DFT results

PBEsol ΔSCF on r2SCAN+rVV10 geometries run on bare (100) face of TiN, C atom (bonded to 3 H and Al) of intact adsorbed AlMe3, surface concentration Γ = 0.86 nm⁻² (remark: its lab check passed, but had no case like this; the hole is probably overscreened in this small cell) finished: core-level C 1s binding energy (from the Fermi level, calibrated to one measured line) = 284.29 eV
PBEsol ΔSCF on r2SCAN+rVV10 geometries run on adsorbate-free Ir (111) facet, C atom (in C8H13Pt; bonded to 3 H and Pt; one of 2 alike) of the adsorbed product of the step Pt(MeCp)Me3 → Pt(MeCp)Me2* + Me*, surface concentration Γ = 0.98 nm⁻² (remark: its lab check passed, but had no case like this; the product may have lower forms) finished: core-level C 1s binding energy (from the Fermi level, calibrated to one measured line) = 283.13 eV